Calculations on CaAg2Ge2 [No. 139] (ε_[110] = +1%, uniaxial) with r²SCAN yield a strain averaged over the two transverse directions of -0.327 %.

With r²SCAN, we obtain for Cs3Ag2Cl2Br3 [No. 139] (ε_[110] = +2%, uniaxial) a strain averaged over the two transverse directions of -0.427 %.